ScZr2Al [P4/mmm] by r²SCAN => DOS near E_F (about ±0.4 eV) 0.957 states/eV per atom
Lu₄Sc₂IrO₁₂ [P1] by mBEEF => theoretical electronic band gap 0.6 eV
trivanadium heptaoxide [Pmmn], chlorine substitutional on oxygen (Cl_O) (site 1 of 3), 1 out of 28 by r2SCAN+D3(BJ) => total spin magnetic moment of the cell 5 Bohr magnetons, max. atomic spin moment m_s 1.344 Bohr magnetons
SbAsO3 [P21/c], sheet, 3 layers by HISS => E_vac − E_VBM 6.9 eV
AgGeAsO5 [C2/c], neutral Ge vacancy, 32-atom cell by DFT-LDA => total spin magnetic moment of the cell 0.000 Bohr magnetons, max. atomic spin moment m_s 0.000 Bohr magnetons
PtPd2Ni5Si4 [Pm], Ga substituting for Si (next to 5 Ni, 2 Pd and 2 Pt), 1 in 8 by HSE => ΔE_sub 0.3 eV
Li2O [Pnma], (001) surface, 14.6 Å film by HSE12s => E_vac − E_VBM 4.9 eV
La₂Pt₄CuSi₃ [C222] by GGA-PBEsol => DOS near E_F (about ±0.4 eV) 0.531 states/eV per atom
GdNi₂O₄ [I4₁/a] by HSE => DOS near E_F (about ±0.4 eV) 0.064 states/eV per atom, spin polarization near the Fermi level -100 %, max. atomic spin moment m_s 6.944 Bohr magnetons
KInO2 [R-3m], neutral Li interstitial, 28-atom cell, from the pure elements by HSE (remark: doubtful: it includes the strain energy of another functional's geometry) => E_form 1.7 eV
(100)-oriented Rb₂AgNbSe₄ surface [Fddd], slab thickness = 7.5 Å by GGA-PBEsol => workfunction 3.9 eV
NaMnSi₂O₆ pyroxene, neutral sodium-site vacancy (V_Na), 40-atom supercell by r2SCAN+rVV10 => total spin magnetic moment of the cell 15 Bohr magnetons, max. atomic spin moment m_s 3.443 Bohr magnetons
(100)-oriented Ag₂Ga₂SSe₃ surface [C2], slab thickness = 5.4 Å by GAM => EA 4.4 eV
Ti₂Ta₅ [I4/mmm], neutral tantalum-site vacancy (V_Ta) (next to 13 Ta and 1 Ti), Ta-rich case, periodic cell with 35 atoms by GGA-PBEsol => E_form 2.7 eV
CuSn₂, film with its surfaces parallel to the (001) planes, approximately 12 Å thick, with In on the outermost Sn sites by HSE12 => workfunction 4.3 eV
TaNb2MoW12 [Fmmm] by r²SCAN => density 17.09 g/cc, average nearest-neighbour interatomic distance 2.742 Å, lattice parameter a 6.370 Å, b-axis length 9.042 Å, c-axis length 18.01 Å, mean separation ⟨d⟩ between molybdenum and its 8 closest neighbors 2.761 Å
Rh4PdGa5 [P4/mmm], (101) surface, 11.6 Å film by r²SCAN => theoretical electronic band gap 0.0 eV
Nb6WPd [I4/mmm], Mo substituting for Nb (next to 12 Nb, 1 Pd and 1 W), 1 in 24 by r2SCAN+SOC (remark: doubtful: it includes the strain energy of another functional's geometry) => ΔE_sub -0.1 eV
Cu2Sb-type manganese aluminum germanide [P4/nmm], ruthenium substitutional on manganese (Ru_Mn), 1 out of 8 by r²SCAN => ΔE_sub -0.3 eV
Sc2Pt2Ga, (100) film, about 8 Å thick (on the ordered crystal's own axes), with In for the outermost Ga by optB88-vdW => workfunction 4.6 eV
(100)-oriented AgCu₂Al₂ surface [P4/mbm], slab thickness = 10.7 Å by DFT-LDA => DOS near E_F (about ±0.2 eV) 0.240 states/eV per atom
In4P3Sb [P1], Ge substituting for Sb, 1 in 4 by DFT-LDA => theoretical HOMO-LUMO gap 0.000 eV
FePd₃Ag [C2/m] by EAM (force field) => isotropic shear modulus μ (Hill approximation) 43.77 GPa, polycrystalline Young's modulus (Hill) 120.4 GPa, highest zone-center phonon frequency of the computed cell 240.5 cm⁻¹, ν_VRH 0.375, longitudinal acoustic velocity (polycrystalline average) 4.462 km s⁻¹, isotropic aggregate V_S 1.994 km s⁻¹
(110)-oriented La₃InGe surface [Fmmm], slab thickness = 8.7 Å by HISS => workfunction 3.1 eV